Simulation summary

Task: estimate the LDA result for InAlS2Se (No. 36).
Answer: hole mass (harmonic mean over directions) 0.872 m_e

Task: estimate the MS-B86bl result for CsBaAs (No. 189).
Answer: hole mass (harmonic mean over directions) 0.347 m_e

Task: estimate the HSE06+D3 result for C4H2N4S4 (No. 15) (at 6 GPa) (remark: doubtful).
Answer: hole mass (harmonic mean over directions) 2.443 m_e

Q: What does PBEsol give for SrCaTi4O10 (No. 1) (remark: doubtful)?
A: The hole mass (harmonic mean over directions) is 3.967 m_e.

Q: What does TASK give for MgPb3S3Se (No. 160)?
A: The hole mass (harmonic mean over directions) is 0.232 m_e and the median energy of the optical transitions is 4.449 eV.

Task: estimate the r2SCAN result for Au2HgSnSSe3 (Cm).
Answer: hole mass (harmonic mean over directions) 0.489 m_e

Q: What does optPBE-vdW give for C10Br8N2 (No. 14) (remark: doubtful)?
A: The hole mass (harmonic mean over directions) is 4.139 m_e.

Task: estimate the r2SCAN+rVV10 result for MnInSi (No. 62) (remark: doubtful).
Answer: hole mass (harmonic mean over directions) 3.428 m_e